First-principles data

crystal	space group	method	bulk modulus [GPa]	experimental value
ZnIn2Se2S2	P1	r2SCAN+rVV10	40	-
Sn3Sb4	R-3m	r2SCAN+rVV10	45	-
CuMg6CoO8	P4/mmm	r2SCAN+U	175	-
SrBiSbO6	P-31c	r2SCAN	92	-
PdPtS2	Pmmm	r2SCAN	125	-
BiNiO(AsO4)	P-1	r2SCAN+U	76	-
C11H11CuNO7	P-1	r2SCAN+rVV10	22	-
Bi4MgO8	P1	r2SCAN	69	-
La2MgTiO6	C2/m	r2SCAN	162	-
Sc3Zn7Al2	R-3m	r2SCAN	92	-
Th	Fm-3m	r2SCAN	56	bulk modulus = 54 GPa (isothermal, piston-cylinder compression)
Mn2V2O7	P2_1/c	r2SCAN+U	86	-